First-principles data

Calculations on tetragonal Pb4Ti3VO12 (lead titanium vanadium oxide) (I4mm, #107) with r2SCAN yield a shear elastic modulus of 45 GPa and a Young's modulus E of 113 GPa.
With r2SCAN, we obtain for rhombohedral NiF3 (R-3c, #167) a shear elastic modulus of 41 GPa and a Young's modulus E of 101 GPa.
Calculations on Ti5HgB8 (P-6m2) with r2SCAN yield a shear elastic modulus of 148 GPa and a Young's modulus E of 360 GPa.
Calculations on rhombohedral ordered Ge0.5Si0.5As (R3m, #160) with r²SCAN+D4 yield a shear elastic modulus of 27 GPa and a Young's modulus E of 64 GPa.
With PBEsol, we obtain for TiMoN2 (Pmmn) a shear elastic modulus of 215 GPa and a Young's modulus E of 532 GPa.
Calculations on tetragonal ZnIn2SnAs4 (zinc indium tin arsenide) (I-4, #82) with r²SCAN+rVV10 yield a shear elastic modulus of 32 GPa and a Young's modulus E of 82 GPa.
Calculations on orthorhombic LiV2O5 (lithium vanadium oxide) (Pnma, #62) with r²SCAN+U yield a shear elastic modulus of 36 GPa and a Young's modulus E of 93 GPa.
With r²SCAN+rVV10, we obtain for rhombohedral InSnS2 (indium tin sulfide) (R-3m, #166) a shear elastic modulus of 22 GPa and a Young's modulus E of 60 GPa.
Calculations on monoclinic TaSb2 (tantalum antimonide) (C2/m, #12) with r2SCAN yield a shear elastic modulus of 79 GPa and a Young's modulus E of 190 GPa.
Calculations on In2AsSe (P4/mmm) with r2SCAN yield a shear elastic modulus of 38 GPa and a Young's modulus E of 97 GPa.
Calculations on orthorhombic Ba2SrO3 (barium strontium oxide) (Immm, #71) with r2SCAN yield a shear elastic modulus of 42 GPa and a Young's modulus E of 107 GPa.
Calculations on tetragonal InGeTe2 (P4/mmm, #123) with PBEsol yield a shear elastic modulus of 20 GPa and a Young's modulus E of 53 GPa.
Calculations on Ca2Ge3O8 (R-3m) with r2SCAN yield a shear elastic modulus of 72 GPa and a Young's modulus E of 187 GPa.
With r²SCAN+U, we obtain for ZnPt3O7 (Pmn21) a shear elastic modulus of 60 GPa and a Young's modulus E of 161 GPa.
With r²SCAN+U, we obtain for triclinic K5Ni6O12 (potassium nickel oxide) (P1, #1) a shear elastic modulus of 22 GPa and a Young's modulus E of 57 GPa.
With r2SCAN, we obtain for monoclinic La2RhIrO6 (lanthanum rhodium iridium oxide) (C2/m, #12) a shear elastic modulus of 77 GPa and a Young's modulus E of 205 GPa.